Crystal; Symmetry; Functional; Remark; Mixing energy relative to CaAg and CaCd in the Pm-3m structure [meV atom⁻¹]
Ca4CdAg3; Im-3m; r²SCAN+SOC; doubtful: it includes the strain energy of another functional's geometry; 14.91